Computed values

| Formula | Case | Theory | Remark | Result |
|---|---|---|---|---|
| non-crystalline In–Ga–Zn oxide with [In]:[Ga]:[Zn] = 3:1:1 | O atom (bonded to 2 In, 1 Ga and 1 Zn; 2.91 Å from the defect) at an O vacancy holding one H (charge -1; as H on metal; the missing O was bonded to 2 In and 2 Zn; nearest metals Zn at 2.0 Å, In at 2.3 Å, In at 2.4 Å, Ga at 2.5 Å and Zn at 2.6 Å) | r²SCAN | such values missed their lab check; a learned potential made the glass; it may ionize in a larger cell; metals trap two of the electrons, and in HSE06 such forms are almost never as stable as charge +1 | quadrupole coupling C_Q of ¹⁷O -2.64 MHz; field-gradient asymmetry η 0.16 |
| gaseous Rh(allyl)2 | name: bis(allyl)rhodium | ωB97M-V//ωB97X-D3(BJ) | spin-contaminated | Rh 4d share of the orbital emptied by vertical ionization 48 %; C 2p share of the orbital emptied by vertical ionization 47 %; root-mean-square radius of the orbital emptied by vertical ionization 1.8 Å |